Calculated properties

Compound  System  Theory  Remark  Energy change on moving the solute from a substitutional site in bulk Mo to its most stable site on either fracture surface [eV]
Mo (bcc) sigma-5 (310)[001] symmetric tilt boundary containing Cu  one solute atom per 0.78 nm²  r2SCAN  not checked against measurements  -1.63